1. SiOCH model surface of methylated a-SiO2 (2.8 Si-CH3/nm², 1.4 OH/nm²), reaction O-H* + B2H6 → O-BH2* + BH3* + H2 (with further changes of bonds), at a gas pressure of 10 Pa, in a 1.45 nm² simulation cell: transition-state theory on optB88-vdW//r2SCAN+rVV10 (remark: not checked against measurements; one patch of a glass that a learned potential made; other bonds change too; the slab may have a lower form) −k_B d ln k_des/d(1/T) of the gaseous product at 250 °C 0.12 eV, lg(k_des/s⁻¹) for gaseous product desorption, T = 250 °C 11.7